Q: What does GGA-PBEsol give for HgMg2O3 (Immm, No. 71) (remark: doubtful: the gap is so narrow that the bands may be inverted)?
A: The direction-averaged hole mass mh (harmonic mean) is 1.191 m_e.

Q: What does GGA-PBE give for MoTe4Br (P-1, No. 2) (at p = 4 GPa)?
A: The direction-averaged hole mass mh (harmonic mean) is 0.595 m_e.

Q: What does r²SCAN give for GaTlSeTe (Fmmm, No. 69)?
A: The direction-averaged hole mass mh (harmonic mean) is 0.386 m_e.

Q: What does RPBE give for BaRbI3 (Pnma, No. 62) (remark: doubtful)?
A: The direction-averaged hole mass mh (harmonic mean) is 0.969 m_e.

Task: estimate the r²SCAN result for MoWSe2Te2 (P3m1, No. 156) (+0.75% (0001) biaxial strain).
Answer: direction-averaged hole mass mh (harmonic mean) 0.908 m_e

Task: estimate the GGA-PBEsol result for Zr3HfO8 (P-4m2) (+1% biaxial strain in the (001) plane) (remark: doubtful).
Answer: direction-averaged hole mass mh (harmonic mean) 1.450 m_e

Q: What does GGA-PBEsol give for GeSiO4 (P21) (-0.8% biaxial strain in the (001) plane)?
A: The direction-averaged hole mass mh (harmonic mean) is 2.622 m_e, the strain energy is 0.555 meV/atom and the half-trace of the in-plane stress tensor (compression negative) is -0.368 GPa.

Q: What does GGA-PBEsol give for In2MgH8 (P-3m1, No. 164)?
A: The direction-averaged hole mass mh (harmonic mean) is 1.123 m_e.

Task: estimate the PBE+D3(BJ) result for CdB2I8 (P-3m1) (remark: doubtful).
Answer: direction-averaged hole mass mh (harmonic mean) 1.034 m_e

Q: What does AM05 give for Al3GaZn6O12 (Cm, No. 8)?
A: The direction-averaged hole mass mh (harmonic mean) is 1.266 m_e.

Q: What does GGA-PBE give for Au3AgS2 (C2/m, No. 12) (remark: doubtful: the gap is so narrow that the bands may be inverted)?
A: The direction-averaged hole mass mh (harmonic mean) is 1.325 m_e.

Q: What does r²SCAN give for Ti2PbCaO5Te (Amm2, No. 38) (remark: doubtful: the gap is so narrow that the bands may be inverted)?
A: The direction-averaged hole mass mh (harmonic mean) is 0.297 m_e.

Q: What does GGA-PBE give for MgNa2Si2O6 (R-3, No. 148) (remark: doubtful)?
A: The direction-averaged hole mass mh (harmonic mean) is 8.840 m_e.

Task: estimate the DFT-LDA result for ZrAl2SrO6 (P4/mmm, No. 123).
Answer: direction-averaged hole mass mh (harmonic mean) 0.769 m_e

Q: What does r²SCAN give for InCu2ScO4 (C2/m, No. 12) (+0.75% uniaxial deformation along [001]) (remark: doubtful)?
A: The direction-averaged hole mass mh (harmonic mean) is 3.577 m_e.

Task: estimate the r²SCAN result for MgAl2SiO6 (P-3m1) (+3% biaxial strain in the (0001) plane, other dimensions held).
Answer: direction-averaged hole mass mh (harmonic mean) 1.380 m_e

Task: estimate the DFT-LDA result for Ta2O5 (Cmmm, No. 65).
Answer: direction-averaged hole mass mh (harmonic mean) 2.086 m_e

Q: What does optB88-vdW give for AlIn4P5 (R3m, No. 160)?
A: The direction-averaged hole mass mh (harmonic mean) is 0.147 m_e.

Task: estimate the GGA-PBE result for Sn2PO4Cl (Ama2, No. 40).
Answer: direction-averaged hole mass mh (harmonic mean) 0.674 m_e

Q: What does GGA-PBEsol give for Zn3HgS3Se (P3m1, No. 156) (+3% strain along [1-100], no Poisson relaxation)?
A: The direction-averaged hole mass mh (harmonic mean) is 0.301 m_e, the strain energy is 5.226 meV/atom and the σ (uniaxial, tension positive) is 2.908 GPa.

Task: estimate the GGA-PBE result for Sn2LaNaO6 (Pmm2, No. 25) (remark: doubtful).
Answer: direction-averaged hole mass mh (harmonic mean) 2.005 m_e

Q: What does GGA-PBE give for AlScN2 (R-3m, No. 166) (+2% (0001) biaxial strain)?
A: The direction-averaged hole mass mh (harmonic mean) is 0.452 m_e, the strain energy is 12.86 meV/atom and the half-trace of the in-plane stress tensor (compression negative) is 9.858 GPa.

Q: What does GGA-PBEsol give for Cd2CaP2 (P-3m1, No. 164) (-2% (0001) biaxial strain)?
A: The direction-averaged hole mass mh (harmonic mean) is 0.186 m_e, the strain energy is 8.917 meV/atom and the half-trace of the in-plane stress tensor (compression negative) is -3.204 GPa.

Task: estimate the PBEsol+D3 result for Al2GaN3 (P3m1, No. 156) (+3% shear deformation between [11-20] and [1-100]) (remark: doubtful).
Answer: direction-averaged hole mass mh (harmonic mean) 0.584 m_e